DFT results

monoclinic Ag2VO8P2(011) surface (P21/c), Ag (out of Ag2O) termination above a half layer of O, a half layer of O, AgO (out of Ag2O) and O | r2SCAN+U | surface energy: 0.59 J/m2
tetragonal Fe2LaP2(103) surface (I4/mmm), Fe termination above P | r2SCAN meta-GGA | surface energy: 1.01 J/m2
monoclinic Sc3SiSe2(110) surface (C2/c), a half layer of Sc termination above Se | r2SCAN meta-GGA | surface energy: 1.09 J/m2
CaMg2Ni9 (R-3m), (0001) surface, ending in half a plane of Ni over Mg | r2SCAN meta-GGA | surface energy: 1.88 J/m2